Calculated properties

| formula | system | functional | remark | result |
|---|---|---|---|---|
| N at C's lattice site in an m-HfO2(001) stack between Ti3AlC(001) electrodes | electrode site coordinated to 6 Ti, 2.1 Å in from interface 1, density per area 7.5×10¹³ cm⁻² | r2SCAN | one site in one model | length of the N atom's shortest bond, to Ti 2 Å; Bader charge of the N atom -2.00 e |
| gaseous SnMe3(OH) | name: hydroxotrimethyltin | PBE0-D3(BJ)//ωB97X-D3(BJ) | not checked against measurements | vertical ionization energy 9.33 eV; adiabatic ionization energy 8.69 eV |
| gaseous Ir(OMe)⁺ | cation of: methoxoiridium | ωB97M-V//ωB97X-D3(BJ) | - | ground-state spin multiplicity 4 |
| dissociative electron capture by gaseous MoBr5 to give MoBr4 + Br⁻ | - | B2GP-PLYP-D3(BJ)//ωB97X-D3(BJ) | not checked against measurements | thermochemical threshold energy at 0 K -1.68 eV |
| reaction Ir(hfac)* → Ir* + hfac* on Ir(211) | hfac: hexafluoroacetylacetonate | rev-vdW-DF2 | the barrier may be too low, as DFT didn't follow the whole path | Ir-O distance in the transition state (breaking bond) 3.53 Å; magnitude of the transition state's imaginary frequency (rigid slab) 34 cm-1; net Bader charge on the adsorbate in the transition state -0.81 e; zero-point correction to the forward barrier -0.01 eV |
| 5-atom Cu cluster on the Mo(110) surface | no chemical reaction with the support | r²SCAN+rVV10 | this method missed its lab check | energy of the heaped or upright form less the flat-lying form 1.00 eV |
| clean rutile TiO2(110) surface | reaction Ti* + 4 CH3COOH(g) → Ti vacancy holding 4 H + Ti(CH3COO)4(g) at a top Ti atom (originally bonded to 5 O), A = 1.15 nm² per surface cell | RPBE//r²SCAN+rVV10 | r2SCAN+rVV10 missed its lab check on which materials etch; sensitive to the slab's thickness | overall reaction energy per atom removed -0.13 eV |
| the reaction CH3OH* → CH3O* + H* on Ru(10-15) | - | RPBE//rev-vdW-DF2 | not checked against measurements | reaction energy (each species adsorbed separately) -0.75 eV |
| amorphous WO3 slab model of tungsten native oxide with 4.1 OH/nm² relative to an amorphous SiO2 slab with 4.1 OH/nm² | initial uptake of (ethylcyclopentadienyl)(pyrrolyl)ruthenium with no inhibitor, precursor gas at 10 Pa | transition-state theory on r²SCAN+rVV10 (no better than guessing on published processes) | this method missed its lab check on sticking probabilities; first steps on ideal surfaces, not a film's selectivity; one patch of a glass that a learned potential made; the limits are for a further step that takes 1 s or no time; the slab has a lower form; this approach missed its lab check on selectivity; uptake on SiO2 is rough | lower limit of log10 of the uptake rate on oxidised W over that on SiO2 (150 °C) 0.0; upper limit of log10 of the uptake rate on oxidised W over that on SiO2 (150 °C) 7.1 |
| gaseous CrOBr2⁻ | quartet, anion of: dibromooxochromium | ωB97X-D3(BJ) | - | Cr-O distance 1.601 Å; Cr-Br distance (center to ligand) 2.421 Å; Br-Cr-Br angle 121 degrees; smallest Br-Cr-O angle 119 degrees; largest Br-Cr-O angle 120 degrees |
| a-SiO2 with 1.4 free OH/nm² | ligand transfer O* + SO2Cl2 → O-SO2Cl* + Cl*, which hands Cl to a top Si atom (originally bonded to 4 O), A = 1.45 nm² per surface cell | r²SCAN+rVV10 | one patch of a glass that a learned potential made; the site is in a strained three-membered ring; the surface is metastable, as it has a lower form | Cl-Si distance at the transition state (a bond that the reaction forms) 2.27 Å; S-O distance at the transition state (a bond that the reaction forms) 2.09 Å; S-Cl distance at the transition state (a bond that the reaction breaks) 2.31 Å; lower bound on the transition state's imaginary frequency 200 cm-1 |
| SiCl(CH3)2* fragmentation step giving SiClCH3* + CH3* on an Cu(111) slab | - | r²SCAN+rVV10//rev-vdW-DF2 | not checked against measurements | reaction energy (each species adsorbed separately) 0.76 eV |